DFT results

According to DFT-r2SCAN, the (001) facet of tetragonal AcIr2B2 (I4/mmm) has a surface energy of 1.43 J/m2.
At the r2SCAN+rVV10 level, orthorhombic Cu3I2Cl (Pnma) shows a net magnetic moment μ of 0.00 μB/atom.
At the r2SCAN+D4 level, ScSiTe (P4/nmm) shows a D_calc of 5.25 g/cm³, an energy relative to competing phases of 194 meV atom⁻¹ and a density of states at the Fermi level of 0.45 per eV per atom.
According to DFT-r2SCAN, trigonal ScHf5As6Se12 (P31m) has a D_calc of 6.29 g/cm³, a cohesive energy of 4.63 eV atom⁻¹ and a density of states at the Fermi level of 0.114 per eV per atom.